At the binary-encounter-Bethe (BEB) theory on G0W0 levels//ωB97X-D3(BJ) level, gaseous InS (name: indium monosulfide) (remark: not checked against measurements) shows a k_ion (Maxwellian electrons, k_BT = 2 eV) of 7.9e-16 m³/s, a k_ion (Maxwellian electrons, k_BT = 3 eV) of 4.7e-15 m³/s, a k_ion (Maxwellian electrons, k_BT = 5 eV) of 2.3e-14 m³/s and a k_ion (Maxwellian electrons, k_BT = 10 eV) of 8.8e-14 m³/s.

At the binary-encounter-Bethe (BEB) theory on G0W0 levels//ωB97X-D3(BJ) level, gaseous SeCl (name: selenium monochloride) (remark: not checked against measurements) shows a k_ion (Maxwellian electrons, k_BT = 2 eV) of 3.1e-16 m³/s, a k_ion (Maxwellian electrons, k_BT = 3 eV) of 2.3e-15 m³/s, a k_ion (Maxwellian electrons, k_BT = 5 eV) of 1.4e-14 m³/s and a k_ion (Maxwellian electrons, k_BT = 10 eV) of 6.3e-14 m³/s.

According to binary-encounter-Bethe (BEB) theory on G0W0 levels//ωB97X-D3(BJ), gaseous RhCp(CO)(PF3) (name: carbonyl(cyclopentadienyl)(trifluorophosphine)rhodium) (remark: not checked against measurements) has a k_ion (Maxwellian electrons, k_BT = 2 eV) of 1e-15 m³/s, a k_ion (Maxwellian electrons, k_BT = 3 eV) of 6.4e-15 m³/s, a k_ion (Maxwellian electrons, k_BT = 5 eV) of 3.6e-14 m³/s and a k_ion (Maxwellian electrons, k_BT = 10 eV) of 1.8e-13 m³/s.

At the binary-encounter-Bethe (BEB) theory on G0W0 levels//ωB97X-D3(BJ) level, gaseous SnF2(OH)2 (name: difluorodihydroxotin) (remark: not checked against measurements) shows a k_ion (Maxwellian electrons, k_BT = 2 eV) of 4.8e-17 m³/s, a k_ion (Maxwellian electrons, k_BT = 3 eV) of 6.7e-16 m³/s, a k_ion (Maxwellian electrons, k_BT = 5 eV) of 6.5e-15 m³/s and a k_ion (Maxwellian electrons, k_BT = 10 eV) of 4.6e-14 m³/s.